Relaxed structures from a DFT study of these cases:
- a C dangling bond (backed by three Si, a C adatom over a second-layer C) with P in place of the C near the interface of SiO2 on the polar faces of 4H-SiC
- a C dangling bond (backed by three Si, a C adatom over a second-layer C) near the interface of SiO2 on the polar faces of 4H-SiC

They can include metastable forms and reference structures, such as a clean host or a free molecule. Learned potentials proposed many of the starting structures, and made any amorphous part.

A periodic cell (C90H7O63PSi120, charge +2), relaxed in r2SCAN:
281
Lattice="11.0972 0 0 -0.4268 11.089 0 -0.8096 0.6209 25.9901" pbc="T T T"
C 4.06 4.636 0.503
C 4.931 1.635 0.646
C 3.17 7.625 0.626
C 7.959 1.041 0.736
C 0.971 5.302 0.726
C 6.157 6.863 0.699
C 8.275 9.027 0.702
C 10.849 0.112 0.763
C 1.884 2.383 0.759
C 10.011 3.051 0.785
C 7.032 3.89 0.779
C 9.183 6.067 0.815
C 0.182 8.289 0.804
C 5.303 9.815 0.783
C 2.316 10.56 0.756
Si 3.625 2.899 1.226
Si 2.753 5.853 1.162
Si 6.594 2.175 1.342
Si 5.737 5.13 1.287
Si 7.852 7.321 1.346
Si 4.877 8.084 1.326
Si 1.895 8.818 1.335
Si 7.033 10.321 1.264
Si 1.458 0.661 1.371
Si 0.603 3.579 1.376
Si 8.736 4.317 1.386
Si -0.226 6.585 1.431
Si 9.981 9.499 1.371
Si 4.032 11.043 1.354
Si 9.632 1.365 1.49
C 2.75 5.843 3.13
C 6.594 2.152 3.238
C 3.619 2.899 3.164
C 5.728 5.111 3.198
C 7.875 7.318 3.237
C 4.878 8.07 3.219
C 1.904 8.804 3.232
C 7.033 10.311 3.195
C 4.035 11.036 3.241
C 1.467 0.669 3.259
C 9.6 1.389 3.333
C 0.616 3.609 3.264
C 8.734 4.356 3.268
C -0.223 6.571 3.292
C 9.998 9.521 3.261
Si 3.184 1.178 3.845
Si 5.309 3.387 3.835
Si 2.337 4.125 3.814
Si 4.449 6.339 3.817
Si 1.495 7.071 3.844
Si 6.592 8.57 3.83
Si 6.17 0.43 3.854
Si 0.208 1.896 3.913
Si 8.297 2.633 3.886
Si 10.443 4.844 3.888
Si 7.437 5.594 3.85
Si 9.581 7.803 3.882
Si 3.606 9.306 3.854
Si 0.619 10.026 3.869
Si 8.726 10.753 3.892
C 5.312 3.381 5.75
C 2.337 4.124 5.741
C 4.456 6.339 5.736
C 6.593 8.563 5.744
C 6.17 0.421 5.76
C 3.183 1.172 5.757
C 0.199 1.898 5.8
C 8.296 2.634 5.781
C 10.44 4.849 5.781
C 7.442 5.595 5.758
C 1.489 7.072 5.754
C 9.584 7.807 5.776
C 3.608 9.303 5.758
C 0.622 10.029 5.773
C 8.725 10.76 5.786
Si 1.482 0.667 6.389
Si 9.58 1.402 6.387
Si 6.585 2.143 6.377
Si 3.61 2.891 6.373
Si 0.633 3.626 6.381
Si 8.726 4.362 6.373
Si 5.732 5.107 6.361
Si 2.761 5.843 6.371
Si -0.222 6.578 6.371
Si 7.868 7.325 6.363
Si 4.884 8.066 6.36
Si 1.908 8.798 6.376
Si 10.012 9.534 6.386
Si 7.015 10.279 6.385
Si 4.036 11.026 6.376
C 1.48 0.67 8.291
C 9.579 1.404 8.284
C 6.583 2.139 8.286
C 3.611 2.886 8.284
C 0.632 3.626 8.286
C 8.73 4.36 8.276
C 5.733 5.106 8.27
C 2.759 5.843 8.281
C -0.222 6.58 8.272
C 7.869 7.327 8.263
C 4.886 8.066 8.266
C 1.908 8.798 8.278
C 10.012 9.54 8.281
C 7.014 10.282 8.288
C 4.035 11.022 8.285
Si 7.873 0.915 8.908
Si 4.877 1.651 8.925
Si 1.911 2.397 8.911
Si 10.023 3.123 8.879
Si 7.01 3.865 8.866
Si 4.028 4.607 8.904
Si 1.057 5.349 8.903
Si 9.158 6.099 8.854
Si 6.159 6.837 8.88
Si 3.188 7.568 8.906
Si 0.2 8.308 8.888
Si 8.299 9.053 8.889
Si 5.307 9.786 8.91
Si 2.333 10.523 8.904
Si -0.659 11.267 8.895
C 7.877 0.92 10.83
C 1.913 2.402 10.827
C 10.027 3.12 10.805
C 7.012 3.859 10.775
C 4.027 4.606 10.822
C 1.056 5.345 10.825
C 9.155 6.097 10.758
C 6.16 6.837 10.788
C 3.191 7.57 10.824
C 0.197 8.305 10.787
C 8.3 9.057 10.793
C 5.307 9.787 10.826
C 2.327 10.525 10.802
C -0.66 11.273 10.798
C 4.871 1.649 10.866
Si 8.73 4.363 11.246
Si 1.479 0.67 11.408
Si 9.592 1.396 11.432
Si 6.587 2.14 11.429
Si 0.636 3.617 11.435
Si 5.74 5.106 11.364
Si -0.233 6.583 11.374
Si 7.869 7.332 11.36
Si 1.901 8.805 11.417
Si 10.018 9.543 11.391
Si 7.013 10.277 11.435
Si 3.601 2.899 11.497
Si 2.767 5.852 11.452
Si 4.892 8.07 11.461
Si 4.016 10.994 11.476
C 8.735 4.342 13.174
C 1.479 0.675 13.268
C 5.757 5.089 13.25
C -0.254 6.575 13.285
C 7.89 7.327 13.264
C 1.881 8.808 13.296
C 10.023 9.546 13.266
C 7.015 10.284 13.33
C 9.609 1.398 13.421
C 6.579 2.141 13.371
C 0.621 3.602 13.394
C 2.777 5.865 13.367
C 4.91 8.065 13.411
C 4.008 10.974 13.403
C 3.593 2.916 13.473
Si 7.451 5.612 13.701
Si 8.297 2.625 13.813
Si 10.441 4.857 13.776
Si 4.518 6.326 13.94
Si 1.451 7.104 13.915
Si 9.6 7.828 13.86
Si 0.623 10.047 13.9
Si 8.731 10.73 13.94
Si 6.14 0.391 13.98
Si 3.163 1.14 13.979
Si 0.248 1.854 14.011
Si 5.336 3.409 13.977
Si 6.633 8.561 13.98
Si 2.288 4.196 14.066
Si 3.548 9.222 14.052
P 8.716 4.411 15.259
H 1.247 7.155 15.357
O 9.518 7.923 15.484
O 0.663 10.217 15.541
O 6.056 0.421 15.586
O 2.957 1.023 15.605
O 5.548 3.642 15.59
O 4.799 6.163 15.551
O 6.983 8.558 15.6
O 8.738 10.501 15.567
O 0.438 1.664 15.66
O 1.971 4.484 15.662
O 3.318 8.929 15.659
Si 8.478 8.998 16.159
Si 1.536 0.539 16.252
Si 5.183 4.919 16.538
Si 2.386 5.123 17.119
O 2.44 6.739 17.089
Si 3.077 8.238 17.136
Si 6.227 0.723 17.161
H 10.442 1.769 17.161
O 7.463 1.755 17.291
O 3.87 4.547 17.387
O 6.279 5.288 17.648
O 4.89 1.436 17.74
O 8.758 8.954 17.714
O 4.546 8.161 17.785
O 1.225 11.501 17.843
O 6.091 10.375 17.858
O 10.012 1.494 17.979
O 2.085 9.104 18.069
O 1.493 4.557 18.333
Si 8.604 2.151 18.376
O 8.739 3.788 18.388
O 8.965 6.473 18.653
Si 5.582 9.044 18.65
O 6.785 8.039 19.041
Si 8.399 7.969 18.951
Si 1.475 10.317 18.966
Si 4.569 2.197 19.147
O 3.014 2.602 19.271
Si 5.912 5.019 19.259
O 5.517 3.463 19.373
Si 8.74 5.056 19.425
O 0.055 10.007 19.649
Si 1.894 3.686 19.67
H 4.863 5.91 19.742
O 8.133 1.515 19.781
O 4.85 9.539 19.982
O 7.277 5.191 20.104
O 0.559 2.949 20.208
O 2.509 10.661 20.179
O 4.983 1.143 20.286
O 9.059 8.557 20.281
O 9.844 4.819 20.563
Si 4.063 10.752 20.686
Si 10.082 9.687 20.823
O 2.435 4.661 20.871
Si 8.655 1.176 21.278
Si -0.495 3.577 21.288
O 9.218 10.98 21.267
O 9.534 2.466 21.732
O 1.049 6.712 21.747
O -0.238 9.039 22.084
O 7.341 0.937 22.208
Si 1.651 5.262 22.172
O 4.526 10.658 22.23
O 0.41 4.228 22.482
Si 0.192 7.645 22.761
Si 5.622 11.524 23.076
O 9.966 6.796 23.2
O 2.532 5.52 23.503
O 5.214 1.57 23.83
O 1.141 7.92 24.05
O 8.83 4.465 24.101
O 4.105 3.704 24.222
O 9.763 2.035 24.319
O 5.083 5.99 24.313
O 3.937 8.183 24.269
O 6.68 8.247 24.279
O 2.39 10.12 24.334
O 8.71 10.376 24.331
O 6.163 10.658 24.315
O -0.002 11.239 24.332
O 2.616 1.589 24.368
Si 9.589 5.881 24.471
Si 3.679 5.181 24.601
Si 4.07 2.208 24.747
Si 5.323 7.514 24.817
Si 2.443 8.564 24.762
Si 7.319 9.67 24.835
Si 1.498 11.321 24.899
Si 9.631 11.628 24.884
Si 8.795 3.125 25.044
O 7.442 2.143 25.329
O -0.094 5.664 25.287
O 8.552 6.77 25.358
H 0.993 3.015 25.653
H 6.254 4.499 25.673
H -0.649 8.862 25.698
H 4.462 10.446 25.68

A periodic cell (C90H7O63PSi120, charge +1, net moment 1 μB), relaxed in r2SCAN:
281
Lattice="11.0972 0 0 -0.4268 11.089 0 -0.8096 0.6209 25.9901" pbc="T T T"
C 4.062 4.632 0.501
C 4.932 1.631 0.644
C 3.172 7.622 0.622
C 7.961 1.038 0.732
C 0.973 5.298 0.722
C 6.16 6.86 0.696
C 8.277 9.024 0.698
C 10.851 0.109 0.758
C 1.887 2.38 0.754
C 10.014 3.048 0.78
C 7.034 3.887 0.773
C 9.185 6.063 0.811
C 0.184 8.286 0.798
C 5.304 9.813 0.779
C 2.318 10.557 0.752
Si 3.627 2.896 1.226
Si 2.756 5.85 1.162
Si 6.596 2.172 1.34
Si 5.74 5.127 1.286
Si 7.855 7.318 1.345
Si 4.879 8.082 1.325
Si 1.897 8.815 1.333
Si 7.035 10.318 1.263
Si 1.46 0.658 1.37
Si 0.606 3.576 1.375
Si 8.739 4.314 1.384
Si -0.224 6.582 1.428
Si 9.984 9.496 1.369
Si 4.034 11.04 1.354
Si 9.634 1.362 1.487
C 2.752 5.84 3.124
C 6.596 2.149 3.232
C 3.621 2.897 3.16
C 5.731 5.109 3.192
C 7.878 7.316 3.232
C 4.881 8.069 3.214
C 1.907 8.802 3.227
C 7.036 10.309 3.189
C 4.037 11.034 3.237
C 1.469 0.666 3.254
C 9.603 1.386 3.326
C 0.619 3.607 3.259
C 8.737 4.354 3.261
C -0.22 6.569 3.286
C 10.001 9.519 3.255
Si 3.186 1.176 3.846
Si 5.312 3.385 3.835
Si 2.341 4.123 3.814
Si 7.44 5.592 3.849
Si 4.451 6.338 3.817
Si 1.498 7.069 3.843
Si 6.594 8.568 3.829
Si 6.173 0.428 3.853
Si 0.211 1.894 3.912
Si 8.3 2.631 3.884
Si 10.446 4.841 3.886
Si 9.583 7.801 3.881
Si 3.609 9.304 3.855
Si 0.621 10.024 3.869
Si 8.728 10.75 3.891
C 5.315 3.38 5.743
C 2.342 4.123 5.734
C 7.445 5.594 5.749
C 4.458 6.34 5.729
C 1.494 7.071 5.747
C 6.595 8.563 5.737
C 6.173 0.419 5.753
C 3.186 1.171 5.754
C 0.202 1.896 5.793
C 8.299 2.632 5.773
C 10.444 4.848 5.772
C 9.587 7.806 5.769
C 3.611 9.302 5.754
C 0.624 10.028 5.769
C 8.727 10.757 5.779
Si 1.484 0.667 6.392
Si 9.582 1.398 6.384
Si 6.588 2.14 6.375
Si 3.614 2.891 6.376
Si 0.638 3.626 6.379
Si 8.73 4.36 6.372
Si 5.734 5.107 6.359
Si 2.765 5.842 6.373
Si -0.217 6.577 6.369
Si 7.87 7.325 6.361
Si 4.887 8.065 6.362
Si 1.91 8.797 6.378
Si 10.014 9.532 6.388
Si 7.018 10.278 6.386
Si 4.039 11.025 6.379
C 7.869 7.33 8.249
C 1.483 0.67 8.287
C 9.581 1.399 8.27
C 6.586 2.135 8.272
C 3.615 2.886 8.281
C 0.64 3.627 8.271
C 8.733 4.359 8.262
C 5.734 5.108 8.256
C 2.762 5.843 8.277
C -0.215 6.581 8.258
C 4.889 8.065 8.263
C 1.911 8.798 8.275
C 10.015 9.538 8.278
C 7.017 10.281 8.284
C 4.038 11.022 8.282
Si 9.163 6.105 8.844
Si 7.876 0.917 8.91
Si 4.883 1.652 8.929
Si 1.914 2.399 8.914
Si 10.032 3.117 8.868
Si 7.007 3.863 8.856
Si 4.034 4.608 8.908
Si 1.058 5.348 8.904
Si 6.164 6.835 8.883
Si 3.191 7.568 8.908
Si 0.202 8.306 8.891
Si 8.301 9.051 8.893
Si 5.311 9.786 8.914
Si 2.335 10.524 8.907
Si -0.658 11.267 8.899
C 7.005 3.856 10.737
C 9.161 6.107 10.721
C 7.88 0.922 10.826
C 1.914 2.406 10.825
C 10.04 3.111 10.763
C 4.036 4.609 10.821
C 1.058 5.345 10.819
C 6.165 6.836 10.785
C 3.195 7.571 10.821
C 0.199 8.303 10.785
C 8.301 9.054 10.793
C 5.311 9.787 10.825
C 2.331 10.526 10.801
C -0.66 11.274 10.796
C 4.879 1.651 10.865
Si 8.735 4.36 11.199
Si 1.479 0.674 11.408
Si 9.593 1.409 11.441
Si 6.598 2.152 11.44
Si 0.626 3.62 11.443
Si 5.757 5.102 11.378
Si -0.24 6.576 11.383
Si 7.877 7.32 11.373
Si 1.902 8.805 11.417
Si 10.019 9.545 11.393
Si 7.019 10.28 11.438
Si 3.605 2.901 11.497
Si 2.769 5.85 11.452
Si 4.899 8.067 11.462
Si 4.022 10.998 11.478
C 8.74 4.344 13.014
C 1.481 0.679 13.266
C 5.785 5.091 13.26
C -0.26 6.56 13.285
C 7.895 7.308 13.27
C 1.883 8.806 13.294
C 10.023 9.553 13.266
C 7.019 10.285 13.331
C 9.6 1.42 13.421
C 6.601 2.157 13.376
C 0.604 3.616 13.395
C 2.783 5.865 13.363
C 4.915 8.062 13.41
C 4.016 10.979 13.404
C 3.593 2.92 13.467
Si 10.348 4.837 13.816
Si 7.53 5.547 13.756
Si 8.326 2.731 13.854
Si 4.535 6.316 13.934
Si 1.441 7.093 13.904
Si 9.601 7.823 13.852
Si 0.623 10.048 13.894
Si 8.733 10.751 13.937
Si 6.155 0.411 13.975
Si 3.165 1.146 13.973
Si 0.239 1.867 14
Si 5.346 3.413 13.972
Si 6.648 8.548 13.972
Si 3.554 9.222 14.044
Si 2.273 4.197 14.053
H 1.254 7.154 15.348
P 8.733 4.429 15.479
O 9.53 7.933 15.481
O 0.668 10.218 15.538
O 6.057 0.438 15.587
O 2.956 1.03 15.601
O 5.527 3.635 15.596
O 4.793 6.164 15.555
O 6.986 8.56 15.599
O 8.739 10.508 15.568
O 0.431 1.665 15.657
O 1.98 4.484 15.659
O 3.323 8.938 15.657
Si 8.484 9 16.148
Si 1.532 0.547 16.238
Si 5.179 4.917 16.535
H 10.397 1.758 17.121
Si 2.386 5.129 17.108
O 2.437 6.745 17.091
Si 3.074 8.243 17.125
Si 6.214 0.738 17.159
O 7.44 1.776 17.323
O 3.868 4.556 17.399
O 4.873 1.442 17.748
O 6.267 5.285 17.661
O 8.755 8.945 17.709
O 4.539 8.167 17.788
O 1.221 11.505 17.834
O 6.077 10.389 17.858
O 10 1.507 17.965
O 2.084 9.107 18.066
O 1.489 4.572 18.329
Si 8.593 2.137 18.403
O 8.716 3.761 18.526
Si 5.574 9.056 18.644
O 8.944 6.469 18.697
Si 8.389 7.976 18.952
O 6.776 8.056 19.047
Si 1.472 10.323 18.952
Si 4.548 2.206 19.15
O 2.986 2.598 19.274
Si 5.879 5.032 19.265
O 5.487 3.474 19.399
Si 8.701 5.068 19.493
O 0.053 10.014 19.645
Si 1.875 3.696 19.66
H 4.823 5.924 19.732
O 8.14 1.434 19.785
O 4.843 9.549 19.98
O 7.225 5.224 20.142
O 0.52 2.989 20.196
O 2.499 10.664 20.175
O 4.963 1.157 20.296
O 9.047 8.579 20.281
O 9.802 4.864 20.647
Si 4.053 10.759 20.681
Si 10.088 9.688 20.823
O 2.43 4.649 20.875
Si 8.66 1.157 21.288
Si -0.519 3.595 21.3
O 9.247 10.98 21.313
O 9.513 2.471 21.724
O 1.051 6.696 21.75
O -0.224 9.027 22.074
O 7.344 0.924 22.219
Si 1.65 5.247 22.176
O 4.517 10.658 22.228
O 0.411 4.213 22.497
Si 0.198 7.636 22.757
Si 5.618 11.515 23.076
O 9.967 6.797 23.2
O 2.534 5.511 23.506
O 5.216 1.564 23.834
O 1.146 7.914 24.046
O 8.834 4.46 24.096
O 4.111 3.699 24.221
O 9.767 2.032 24.313
O 5.084 5.987 24.309
O 3.94 8.181 24.265
O 6.683 8.241 24.276
O 2.39 10.115 24.33
O 8.708 10.375 24.329
O 6.157 10.646 24.313
O -0.001 11.233 24.328
O 2.617 1.585 24.365
Si 9.592 5.877 24.469
Si 3.682 5.175 24.603
Si 4.072 2.203 24.748
Si 5.325 7.511 24.815
Si 2.445 8.56 24.761
Si 7.318 9.666 24.833
Si 1.499 11.317 24.898
Si 9.633 11.625 24.881
Si 8.799 3.121 25.04
O 7.447 2.138 25.323
O -0.091 5.662 25.283
O 8.552 6.764 25.353
H 0.996 3.013 25.649
H 6.257 4.496 25.669
H -0.646 8.859 25.692
H 4.463 10.444 25.677

A periodic cell (C90H7O63PSi120), relaxed in r2SCAN:
281
Lattice="11.0972 0 0 -0.4268 11.089 0 -0.8096 0.6209 25.9901" pbc="T T T"
C 4.066 4.628 0.503
C 4.935 1.628 0.645
C 3.176 7.619 0.623
C 7.965 1.034 0.731
C 0.976 5.295 0.723
C 6.162 6.857 0.696
C 8.28 9.02 0.698
C 10.854 0.106 0.757
C 1.89 2.377 0.754
C 10.018 3.045 0.779
C 7.037 3.883 0.773
C 9.188 6.06 0.812
C 0.187 8.283 0.797
C 5.307 9.81 0.78
C 2.321 10.554 0.753
Si 3.63 2.892 1.23
Si 2.759 5.847 1.165
Si 6.6 2.169 1.343
Si 5.743 5.124 1.29
Si 7.858 7.315 1.348
Si 4.882 8.079 1.328
Si 1.9 8.812 1.336
Si 7.037 10.315 1.265
Si 1.463 0.656 1.372
Si 0.61 3.573 1.378
Si 8.742 4.311 1.386
Si -0.221 6.579 1.43
Si 9.987 9.493 1.37
Si 4.037 11.036 1.357
Si 9.637 1.359 1.489
C 2.756 5.838 3.122
C 6.6 2.146 3.231
C 3.625 2.894 3.159
C 5.734 5.106 3.191
C 7.881 7.314 3.231
C 4.884 8.066 3.213
C 1.91 8.8 3.226
C 7.039 10.307 3.188
C 4.04 11.031 3.237
C 1.473 0.664 3.254
C 9.607 1.383 3.325
C 0.623 3.604 3.257
C 8.741 4.351 3.259
C -0.216 6.567 3.284
C 10.005 9.516 3.253
Si 5.315 3.382 3.838
Si 2.345 4.121 3.817
Si 4.454 6.336 3.82
Si 1.502 7.067 3.847
Si 6.597 8.566 3.833
Si 6.176 0.425 3.856
Si 3.19 1.174 3.851
Si 0.215 1.891 3.915
Si 8.304 2.628 3.886
Si 10.45 4.839 3.888
Si 7.444 5.589 3.852
Si 9.587 7.799 3.884
Si 3.612 9.302 3.86
Si 0.624 10.021 3.873
Si 8.731 10.747 3.893
C 5.319 3.378 5.741
C 2.348 4.122 5.731
C 7.448 5.592 5.745
C 4.461 6.339 5.726
C 1.498 7.07 5.744
C 6.597 8.562 5.734
C 6.176 0.415 5.751
C 3.19 1.169 5.755
C 0.206 1.894 5.791
C 8.303 2.629 5.769
C 10.448 4.846 5.768
C 9.59 7.804 5.767
C 3.614 9.3 5.755
C 0.628 10.026 5.769
C 8.73 10.753 5.776
Si 1.488 0.665 6.398
Si 9.585 1.394 6.387
Si 6.592 2.136 6.378
Si 3.619 2.89 6.382
Si 0.644 3.625 6.381
Si 8.733 4.358 6.374
Si 5.737 5.107 6.362
Si 2.769 5.841 6.379
Si -0.212 6.575 6.371
Si 7.872 7.324 6.364
Si 4.891 8.064 6.368
Si 1.914 8.795 6.385
Si 10.017 9.529 6.394
Si 7.021 10.275 6.393
Si 4.043 11.023 6.386
C 5.736 5.11 8.248
C 7.871 7.331 8.242
C 1.487 0.669 8.288
C 9.584 1.395 8.262
C 6.589 2.13 8.265
C 3.62 2.885 8.282
C 0.648 3.627 8.262
C 8.737 4.357 8.253
C 2.767 5.841 8.277
C -0.208 6.581 8.25
C 4.893 8.064 8.264
C 1.914 8.797 8.276
C 10.018 9.536 8.278
C 7.021 10.28 8.284
C 4.042 11.021 8.284
Si 9.168 6.109 8.839
Si 7.881 0.918 8.917
Si 4.889 1.652 8.938
Si 1.918 2.4 8.921
Si 10.041 3.111 8.864
Si 7.005 3.86 8.852
Si 4.04 4.608 8.917
Si 1.061 5.347 8.91
Si 6.17 6.832 8.89
Si 3.195 7.566 8.915
Si 0.205 8.303 8.899
Si 8.304 9.048 8.902
Si 5.316 9.784 8.922
Si 2.339 10.523 8.914
Si -0.656 11.267 8.906
C 10.051 3.103 10.734
C 6.999 3.853 10.711
C 9.167 6.114 10.695
C 7.884 0.923 10.827
C 1.918 2.408 10.826
C 4.043 4.61 10.824
C 1.061 5.345 10.817
C 6.171 6.833 10.787
C 3.199 7.57 10.822
C 0.202 8.301 10.787
C 8.303 9.051 10.796
C 5.316 9.786 10.828
C 2.335 10.526 10.803
C -0.658 11.275 10.797
C 4.886 1.651 10.867
Si 8.739 4.357 11.168
Si 1.481 0.676 11.411
Si 5.772 5.097 11.395
Si -0.244 6.569 11.394
Si 7.886 7.309 11.389
Si 1.904 8.803 11.421
Si 10.022 9.545 11.398
Si 7.026 10.282 11.446
Si 9.596 1.419 11.454
Si 6.609 2.161 11.455
Si 3.609 2.902 11.502
Si 0.619 3.622 11.454
Si 2.771 5.846 11.457
Si 4.906 8.063 11.469
Si 4.028 11 11.484
C 8.744 4.346 12.919
C 1.485 0.68 13.268
C 5.807 5.089 13.273
C -0.265 6.55 13.287
C 7.902 7.293 13.279
C 1.887 8.804 13.297
C 10.025 9.557 13.269
C 7.024 10.285 13.337
C 9.598 1.435 13.421
C 6.618 2.17 13.383
C 0.592 3.623 13.393
C 2.788 5.863 13.364
C 4.922 8.059 13.414
C 4.023 10.982 13.408
C 3.595 2.922 13.468
Si 7.602 5.489 13.812
Si 8.356 2.82 13.897
Si 10.271 4.816 13.856
Si 4.551 6.305 13.935
Si 1.432 7.083 13.9
Si 9.604 7.817 13.852
Si 0.624 10.049 13.892
Si 8.738 10.768 13.939
Si 6.168 0.429 13.976
Si 3.168 1.149 13.971
Si 0.234 1.876 13.993
Si 5.356 3.416 13.974
Si 2.261 4.196 14.045
Si 6.663 8.537 13.971
Si 3.56 9.221 14.042
H 1.26 7.153 15.345
O 9.543 7.944 15.483
O 0.67 10.219 15.539
O 6.055 0.456 15.593
O 2.956 1.031 15.602
O 5.512 3.63 15.607
P 8.766 4.434 15.63
O 4.788 6.164 15.565
O 6.99 8.562 15.604
O 8.741 10.512 15.573
O 0.431 1.669 15.654
O 1.984 4.483 15.658
O 3.326 8.945 15.659
Si 8.489 9 16.144
Si 1.527 0.553 16.23
Si 5.178 4.916 16.54
H 10.364 1.811 17.094
Si 2.385 5.131 17.101
O 2.433 6.748 17.096
Si 3.07 8.245 17.119
Si 6.197 0.755 17.163
O 7.415 1.792 17.361
O 3.862 4.557 17.408
O 6.243 5.292 17.69
O 8.752 8.936 17.711
O 4.854 1.456 17.76
O 4.53 8.172 17.796
O 1.215 11.508 17.83
O 9.995 1.555 17.95
O 6.054 10.403 17.862
O 2.079 9.107 18.068
O 1.485 4.588 18.33
Si 8.58 2.135 18.43
Si 5.562 9.069 18.643
O 8.666 3.731 18.694
O 8.92 6.471 18.756
Si 1.465 10.328 18.943
Si 8.375 7.985 18.962
O 6.764 8.076 19.06
Si 4.523 2.219 19.158
O 2.955 2.594 19.284
Si 5.838 5.052 19.283
O 5.45 3.492 19.435
Si 8.65 5.085 19.57
O 0.047 10.022 19.645
Si 1.852 3.706 19.655
H 4.77 5.939 19.735
O 8.16 1.343 19.783
O 4.832 9.559 19.984
O 0.478 3.031 20.19
O 7.163 5.271 20.191
O 2.486 10.668 20.176
O 4.942 1.17 20.307
O 9.028 8.609 20.29
O 9.754 4.91 20.735
Si 4.039 10.767 20.68
Si 10.093 9.694 20.829
O 2.423 4.636 20.885
Si 8.666 1.14 21.296
Si -0.55 3.617 21.315
O 9.281 10.986 21.368
O 9.487 2.479 21.72
O 1.053 6.682 21.758
O -0.21 9.016 22.068
O 7.346 0.912 22.226
Si 1.646 5.231 22.185
O 4.506 10.662 22.23
O 0.405 4.202 22.514
Si 0.203 7.629 22.757
Si 5.615 11.508 23.075
O 9.968 6.8 23.207
O 2.531 5.499 23.514
O 5.221 1.558 23.842
O 1.152 7.908 24.047
O 8.837 4.457 24.096
O 4.118 3.694 24.225
O 9.772 2.029 24.312
O 5.084 5.984 24.309
O 3.944 8.179 24.266
O 6.687 8.234 24.277
O 2.392 10.112 24.331
O 8.707 10.373 24.331
O 6.152 10.634 24.312
O 0.002 11.228 24.33
O 2.621 1.581 24.366
Si 9.595 5.874 24.47
Si 3.683 5.169 24.607
Si 4.076 2.199 24.752
Si 5.327 7.507 24.817
Si 2.449 8.556 24.763
Si 7.318 9.662 24.835
Si 1.502 11.314 24.9
Si 9.635 11.621 24.882
Si 8.803 3.118 25.041
O 7.452 2.134 25.322
O -0.088 5.659 25.283
O 8.553 6.759 25.354
H 0.999 3.01 25.649
H 6.26 4.492 25.668
H -0.642 8.856 25.691
H 4.465 10.442 25.677
